Calculated properties

Calculations on Sr2Ag2Al (Immm) with rVV10 yield a volume per atom of 28 Å³ per atom. With r2SCAN+D3(BJ), we obtain for trigonal Mo1 S2 Te2 Ti1 (P3m1, no. 156) a volume per atom of 22 Å³ per atom. With r2SCAN+D3(BJ), we obtain for cubic BaSiF₆ (barium hexafluorosilicate) (Fm-3m, no. 225) (+4.5% (001) biaxial strain, out-of-plane dimension fixed) a static εr of 6. With Stillinger-Weber (force field), we obtain for orthorhombic Hg1 S1 Se2 Zn2 (Imm2, no. 44) a volume per atom of 24 Å³ per atom. Calculations on tetragonal Mg1 Pt2 Sc3 (P4/mmm, no. 123) with DFT (PBEsol) yield an electronic density of states near the Fermi level (within about 0.2 eV) of 0.718 states/eV per atom, a Hill shear modulus of 40.86 GPa, a Hill-averaged Young's modulus of 106.5 GPa, a C11 of 148.2 GPa, a C12 of 97.44 GPa and a C13 of 64.06 GPa. With DFT (r2SCAN), we obtain for orthorhombic Mg2 O5 W1 (Cmcm, no. 63) a formation energy of -2.7 eV atom⁻¹. With optPBE-vdW, we obtain for tetragonal Cd1 Pb2 Sn1 Te4 (P4mm, no. 99) (-2.4% isotropic strain within the (110) plane) an electronic density of states near the Fermi level (within about 0.2 eV) of 0.112 states/eV per atom, a strain energy of 14.23 meV/atom and an average in-plane normal stress (+ tensile, − compressive) of -2.948 GPa. With HSE06+D3(BJ), we obtain for monoclinic As1 S2 Ti2 (C2/m, no. 12) an electronic density of states near the Fermi level (within about 0.4 eV) of 0.442 states/eV per atom and a maximum phonon frequency at Γ (simulation cell) of 403.7 1/cm. Calculations on orthorhombic SiO₂ (silica) (Pna2₁, no. 33) with DFT (r2SCAN) (remark: doubtful: two programs disagree under PBEsol) yield a lattice constant b of 6.992 Å. Calculations on orthorhombic Ag1 O3 Ru1 (Pmmm, no. 47) with PBEsol+DMFT yield a largest long-lived d-shell local moment in the paramagnetic state of 0.465 μ_B, a largest equal-time local magnetic moment of any d shell of 1.622 μ_B and a quasiparticle mass enhancement factor m*/mb of 1.315. With DFT (PBEsol), we obtain for monoclinic I4 In2 Sn1 (C2/m, no. 12) an a-axis lattice constant of 16.83 Å, a lattice constant b of 4.489 Å, a unit-cell parameter c of 9.068 Å, a ⟨dNN⟩ of 3.187 Å, an angle β between the conventional lattice vectors a and c of 119.0 deg and a minimum distance from I to its nearest neighbors of 3.139 Å. With rVV10, we obtain for InAl3P3As (P3m1) a lowest ω_opt(Γ) (< 0 if imaginary) of 54.64 1/cm.